DFT results

- Zr4N2SbS (P-6m2): DFT (LDA) formation energy from the elements -1.72 eV per atom